RuGe (P63/mmc), wurtzite input cell / MACE-MPA-0 (machine-learned potential) / energy relative to the P213 structure 488.8 meV/atom
CoSi (F-43m) / SevenNet-l3i5 (machine-learned potential) / energy relative to the P213 structure 962.4 meV/atom
RuSi (F-43m) / PW91 (remark: doubtful: it includes the strain energy of another functional's geometry) / energy relative to the P213 structure 868.3 meV/atom
FeSi (P63/mmc) / LAK (remark: doubtful: it includes the strain energy of another functional's geometry) / energy relative to the P213 structure 555.8 meV/atom
α-quartz SiO2 (P3221) / MACE-MPA-0 (machine-learned potential) / energy relative to the P213 structure 5.59 meV/atom
NiSi (P63/mmc), relaxed from the NiAs structure type / MACE-MPA-0 (machine-learned potential) / energy relative to the P213 structure 62.41 meV/atom